Calculated properties

Within DFT (PBEsol), HfW$_2$B$_4$ (space group Immm) (wavelength: 450, thickness: 10) is found to have a solar-weighted absorptance of a planar surface of 37 %, a T$_{vis}$ (daylight, 10 nm thick film) of 19 %, a photon-energy span of the hyperbolic band of 0.00 eV and a reflectance contrast between polarisations at 450 nm of 11 points.